crystal	symmetry	case	functional	remark	result
hexagonal As1 C2 Mn4 Ni1	P-6m2	+0.8% (11-20) biaxial strain	HSE06	-	density of states within about 0.2 eV of the Fermi energy 0.382 states/eV per atom; spin polarization near the Fermi level -19.02 %; max. atomic spin moment m_s 2.846 Bohr magnetons
cubic Nb1 Pt3	Pm-3m	-0.75% uniaxial strain parallel to [001]	r²SCAN	-	density of states within about 0.2 eV of the Fermi energy 1.286 states/eV per atom; mean Fermi speed 2.617 10⁵ m/s; energy relative to the unstrained structure 0.507 meV per atom; σ_uniaxial (tensile > 0) -1.449 GPa
orthorhombic Mo1 Ta4 Zr1	Amm2	+1.5% (010) biaxial strain	r²SCAN	-	density of states within about 0.2 eV of the Fermi energy 1.266 states/eV per atom; energy relative to the unstrained structure 5.290 meV per atom; average in-plane normal stress (+ tensile, − compressive) 2.923 GPa
Ti2BiSb3	Fmm2	-	r2SCAN+rVV10	-	density of states within about 0.2 eV of the Fermi energy 0.312 states/eV per atom
trigonal As1 C1 Cr4 Zn2	P-3m1	-	AM05	-	density of states within about 0.2 eV of the Fermi energy 1.065 states/eV per atom; max. atomic spin moment m_s 0.000 Bohr magnetons
half-Heusler MgCuSb	-	+1.5% (001) biaxial strain	LDA	-	density of states within about 0.2 eV of the Fermi energy 0.154 states/eV per atom; mean Fermi speed 6.637 10⁵ m/s; energy relative to the unstrained structure 3.212 meV per atom; average in-plane normal stress (+ tensile, − compressive) 1.738 GPa
Ni2AsI	R3m	-	rev-vdW-DF2	-	density of states within about 0.2 eV of the Fermi energy 1.110 states/eV per atom; mean Fermi speed 2.612 10⁵ m/s
Pt5GaAs	P4/mmm	+3% shear strain between [100] and [001]	r2SCAN-L	-	density of states within about 0.2 eV of the Fermi energy 0.169 states/eV per atom
orthorhombic Au1 Zn3	Pmm2	-	HSEsol	-	density of states within about 0.2 eV of the Fermi energy 0.189 states/eV per atom; mean Fermi speed 14.20 10⁵ m/s
hexagonal Cu4 Pt1 Sr1	P-6m2	-	r²SCAN	-	density of states within about 0.2 eV of the Fermi energy 0.268 states/eV per atom
tetragonal Ag1 Ga5 In1	P4/mmm	under biaxial strain of +2.4% in the (110) plane, other dimensions fixed	r2SCAN+SOC	-	density of states within about 0.2 eV of the Fermi energy 0.372 states/eV per atom; average in-plane normal stress (+ tensile, − compressive) 1.929 GPa
hexagonal Pt3 V1	P63/mmc	without spin polarization	GGA-PBEsol	-	density of states within about 0.2 eV of the Fermi energy 1.220 states/eV per atom; energy relative to the ferromagnetically initialized configuration 7.77 meV per V atom
monoclinic C4 Ta1 Ti1 W2	C2/m	-	WC	-	density of states within about 0.2 eV of the Fermi energy 0.270 states/eV per atom
Hf5Os4Co	P4/mmm	+3% biaxial strain in the (001) plane	PBEsol+SOC	doubtful	density of states within about 0.2 eV of the Fermi energy 0.353 states/eV per atom
rhombohedral Ag6 Au1	R-3m	-	r²SCAN	-	density of states within about 0.2 eV of the Fermi energy 0.268 states/eV per atom
orthorhombic La1 Pd1	Pnma	-	r²SCAN	-	density of states within about 0.2 eV of the Fermi energy 0.678 states/eV per atom
tetragonal Fe2 Ge2 Y1	I4/mmm	same cell size and shape as YPt2Ge2	GGA-PBEsol	-	density of states within about 0.2 eV of the Fermi energy 1.239 states/eV per atom; spin polarization near the Fermi level -51.22 %; max. atomic spin moment m_s 2.056 Bohr magnetons
Lu2IrCo	P4/mmm	at 10 GPa	LDA	-	density of states within about 0.2 eV of the Fermi energy 0.423 states/eV per atom; mean Fermi speed 3.781 10⁵ m/s; max. atomic spin moment m_s 0.000 Bohr magnetons
tetragonal Sb1 Y1	P4/mmm	-	r²SCAN	-	density of states within about 0.2 eV of the Fermi energy 0.612 states/eV per atom; mean Fermi speed 3.826 10⁵ m/s
monoclinic Se3 Ti2	P21/m	-	GGA-PBEsol	-	density of states within about 0.2 eV of the Fermi energy 0.652 states/eV per atom
Fe2YO	Imma	-1.5% uniaxial strain along [010]	GGA-PBEsol	-	density of states within about 0.2 eV of the Fermi energy 0.522 states/eV per atom; spin polarization near the Fermi level -43.73 %; max. atomic spin moment m_s 0.956 Bohr magnetons; σ_uniaxial (tensile > 0) -6.497 GPa
hexagonal Bi2 Ti6 Zn1	P-62m	same cell size and shape as Zr6ZnBi2	SOGGA11	-	density of states within about 0.2 eV of the Fermi energy 1.042 states/eV per atom
trigonal In3 Ni4 Sb1 Sn2	P3m1	same cell size and shape as Pd4In3Sn2Sb	r²SCAN	-	density of states within about 0.2 eV of the Fermi energy 0.427 states/eV per atom
monoclinic Se1 Te1 Zr1	C2/m	ε = +1.6% along [010], all other strain components zero	vdW-DF-cx	-	density of states within about 0.2 eV of the Fermi energy 0.109 states/eV per atom
rhombohedral P1 Se2	R-3m	-	vdW-DF-cx	-	density of states within about 0.2 eV of the Fermi energy 0.445 states/eV per atom
orthorhombic Co1 Pt1 Ru1 V1	Pmmm	-	AM05	-	density of states within about 0.2 eV of the Fermi energy 0.680 states/eV per atom; mean Fermi speed 3.864 10⁵ m/s
Mo3Al3Co2	Pmm2	-	r²SCAN	-	density of states within about 0.2 eV of the Fermi energy 0.730 states/eV per atom; spin polarization near the Fermi level -24.09 %; max. atomic spin moment m_s 0.979 Bohr magnetons
Mn4Pt2CuAu	C222	-	HSE06	-	density of states within about 0.2 eV of the Fermi energy 0.304 states/eV per atom; spin polarization near the Fermi level 1.01 %; max. atomic spin moment m_s 4.452 Bohr magnetons
tetragonal Ag1 Al3 Ni4	P4/mmm	-	BLYP	-	density of states within about 0.2 eV of the Fermi energy 0.525 states/eV per atom
Pt2ZnGe2	P-3m1	at 8 GPa	rVV10	-	density of states within about 0.2 eV of the Fermi energy 0.413 states/eV per atom
tetragonal Au4 Mg3 Ta1	P4/mmm	same cell size and shape as Mg3HfAu4	LDA	-	density of states within about 0.2 eV of the Fermi energy 0.424 states/eV per atom
orthorhombic Cu1 W1	Pmma	same cell size and shape as WIr	BLYP	-	density of states within about 0.2 eV of the Fermi energy 0.707 states/eV per atom; mean Fermi speed 4.282 10⁵ m/s